crystal, space group, system, theory, Ni–O nearest-neighbour bond length for charge 0 [Å], "Δr(Ni) from the lattice site, q = 0 [Å]", Ni–O nearest-neighbour bond length for charge -1 [Å], "Δr(Ni) from the lattice site, q = -1 [Å]", Ni–O nearest-neighbour bond length for charge -2 [Å], "Δr(Ni) from the lattice site, q = -2 [Å]"
Zn2SnO4, P4122, Ni on Sn's site, DFT (r2SCAN), 1.90, 0.07, 1.91, 0.05, 2.05, 0.02